DFT results

Ga4Al2AsP5 in P1, #1
functional: r2SCAN meta-GGA
mean distance from As to its 4 nearest neighbours: 2.433 Å

CdZn4S5 in R3m, #160
functional: MACE-MPA-0 (machine-learned potential)
lowest optical phonon at the zone centre (negative if imaginary): 38.42 cm⁻¹

GeSiC2 in P-4m2, neutral C vacancy, 32-atom cell, from the pure elements
functional: DFT (PBE)
defect formation energy: 3.70 eV

MgGeBr6 in R3
functional: SevenNet-0+D3(BJ) (machine-learned potential)
remark: without LO-TO splitting
top optical phonon: 257 cm⁻¹

ε-InSe in P-6m2
functional: PBE+D3(BJ)
volume: 29.3 Å³ per atom

Cd4ZnS2Se3 in Imm2, (100) surface, 6.2 Å film
functional: DFT (PBEsol)
theoretical band gap: 1.66 eV

Ti3Co3Ge2Si in P3, #143, neutral Co-on-Ge antisite (next to 3 Co and 6 Ti), supercell size: 27 atoms
functional: PBE+D2
remark: doubtful: the average over energy may be far from the value at the Fermi level itself, and can even change the other way
density of states within about 0.4 eV of the Fermi level: 0.789 states/eV per atom

WMoSTe3 in P3m1, #156, neutral S-on-W antisite, 24-atom cell, chemical potentials of the pure elements
functional: rev-vdW-DF2
defect formation energy: 3.87 eV

1T-HfSe2 in P-3m1, sheet, 4 layers
functional: HSE06@PBE
electron affinity: 4.67 eV

LaFe2P2 in I4/mmm, #139, (1 0 1) face, film thickness 10.7 Å
functional: DFT (PBEsol)
remark: doubtful
density of states within about 0.2 eV of the Fermi level: 0.934 states/eV per atom

InAlSO2 in P1, #1
functional: WC
remark: doubtful: it includes the strain energy of another functional's geometry
energy of formation: -1.82 eV per atom

Na3LiH4 in Pm-3m
functional: DFT (PBE)
remark: doubtful: the cell and its end members may not have kept one structure
energy of mixing from NaH and LiH in the Fm-3m structure: 43.42 meV/atom

rhombohedral chromium tribromide, atomically thin sheet, layer count 2
functional: HSE06 hybrid DFT
ionization potential: 7.46 eV

SnSiGe2O8 in P-1, #2
functional: RPBE
remark: doubtful: it includes the strain energy of another functional's geometry
energy of formation: -1.41 eV per atom

SnHfS3 in Pnma, #62, (0 1 0) face, film thickness 3.7 Å
functional: MACE-MPA-0 (machine-learned potential)
surface energy: 0.29 J/m²

Zr2Si in I4/mcm, Zn substituting for Si, 1 in 8
functional: DFT (PBE)
density of states within about 0.4 eV of the Fermi level: 0.664 states/eV per atom

ZrSn2GeO8 in I-4, #82, neutral vacant O site (next to 2 Sn and 1 Zr), 24-atom cell, chemical potentials of the pure elements
functional: DFT (PBE)
defect formation energy: 3.13 eV

CaAuAs in P6_3/mmc, #194, neutral vacant Au site, 24-atom cell, chemical potentials of the pure elements
functional: DFT (PBE)
remark: doubtful: it includes the strain energy of another functional's geometry
defect formation energy: 0.23 eV

Cs2SnICl5 in I4mm, #107
functional: PET-OMat-S (machine-learned potential)
remark: doubtful: the cell and its end members may not have kept one structure
energy of mixing from Cs2SnI6 and Cs2SnCl6 in the Fm-3m structure: 11.13 meV/atom

HfSSe in Cm, sheet, 2 layers
functional: PBE0@PBE
ionization potential: 6.65 eV

Ba2ScTaO6 in P4/mmm, #123, neutral vacant O site (next to 2 Sc), 30-atom cell, chemical potentials of the pure elements
functional: vdW-DF-C09
remark: doubtful: it includes the strain energy of another functional's geometry
defect formation energy: 5.97 eV

TiVO4 in I-4m2, #119, (1 0 0) face, film thickness 5.7 Å
functional: DFT (PBEsol)
net moment: 0.13 μB per atom

FeTi2S4 in C2/m, #12, (0 0 1) face, film thickness 10.0 Å
functional: DFT-LDA
remark: doubtful
surface energy: 1.90 J/m²

C49-titanium disilicide, (0 0 1) face, film thickness 7.2 Å
functional: BLYP
work function: 3.88 eV
expt.: TiSi2 (Fddd): work function 4.1 eV

NbWS3Te in P3m1, #156, neutral vacant W site, (0001) biaxial strain ε = +0.8% (indexed on the ordered crystal's axes), 24 atoms per cell, elemental reference states
functional: DFT (PBE)
remark: doubtful: it includes the strain energy of another functional's geometry
defect formation energy: 2.85 eV

anatase iridium oxide, (1 1 0) face, film thickness 4.1 Å
functional: r2SCAN meta-GGA
surface energy: 2.07 J/m²

GaAl3N3P in P3m1, #156, (11-20) face, film thickness 5.0 Å
functional: DFT (PBE)
surface energy: 1.11 J/m²

In2GaAl2As5 in R3m, #160, (11-20) face, film thickness 4.2 Å
functional: DFT-LDA
electron affinity: 3.78 eV

In2SbAs in I-42d, #122
functional: PET-MAD-S 1.6 (machine-learned potential)
energy of formation: -0.04 eV per atom

Pt2InAs in Pmn2_1, #31, (1 0 0) face, film thickness 7.4 Å
functional: DFT (PBE)
remark: doubtful: it includes the strain energy of another functional's geometry
surface energy: 0.97 J/m²

rock-salt lithium hydride, neutral vacant Li site, supercell size: 54 atoms
functional: HSE06 hybrid DFT
theoretical widest gap near the Fermi level: 3.944 eV
theoretical gap between filled and empty levels: 0.000 eV

ZrTiS4 in Pc, #7
functional: DFT (PBE)
energy of formation: -1.26 eV per atom